First-principles data

formula	case	method	remark	result
cubic zinc-blende Al0.83Sc0.17N with 8.33% of the cations substituted by Lu	relaxed lattice parameters and positions (zero stress), one Al36Sc8Lu4N48 SQS, no configurational averaging	r2SCAN meta-GGA	the same calculation in HSE06 missed its lab check	computed Eg (counting any defect levels) 3.4 eV
an NbOI2-type monolayer of NbOBr2	at +4% biaxial strain, relaxed from a polar start	r²SCAN+rVV10	not checked against measurements	computed Eg 1.3 eV